First-principles data

crystal	symmetry	method	G [GPa]	E-modulus [GPa]
Ti2PbBaO6	I4mm	r2SCAN	57	140
Tc3OsN2	P6_3/mmc	r2SCAN	202	514
NaCl-type ThP	-	r2SCAN	58	150
BiSe2	C2/m	r2SCAN+rVV10	16	40
Al2GaFeMg2O8	Imm2	r2SCAN+U	105	268
TaV3O20P4	P4	r2SCAN+U	51	116
ZnCdAs4	Cc	r2SCAN	28	72
GeSi2As3	P6_3/mcm	r2SCAN+rVV10	27	65
AlYTe2Cl2	P2/c	r2SCAN	7	17
IrOsRe6	P-3m1	r2SCAN	221	560
Ta5Sb4	I4/m	r2SCAN	58	148
Pb2Na2Te3	R-3m	r2SCAN+rVV10	17	43